Computed values

- ordered Si0.5Ge0.5 (Imm2, #44), +0.8% [100] uniaxial strain: PW91 electron effective mass m* 0.27 mₑ
- HfPtS2Se2 (Pm, #6), shear strain of +6.75% between the [010] and [100] directions: WC (remark: doubtful) electron effective mass m* 0.52 mₑ
- Cs2LiVO4 (Cmc21, #36): PBEsol electron effective mass m* 3.68 mₑ
- Cd2Zn6S6TeSe (Pm), +2% biaxial strain in the (100) plane: PBEsol electron effective mass m* 0.12 mₑ
- sinoite (Si2N2O), +3% (100) biaxial strain: PBEsol electron effective mass m* 0.45 mₑ
- Sr2TiSnO6 (Amm2, #38), constrained to the Ba2TiSnO6 lattice: PBE electron effective mass m* 0.51 mₑ
- Li6MoO6 (R-3, #148): PBEsol (remark: doubtful) electron effective mass m* 1.26 mₑ
- Ga2AlPAs2 (P3m1, #156), -1.5% (11-20) biaxial strain: AM05 (remark: doubtful) electron effective mass m* 0.36 mₑ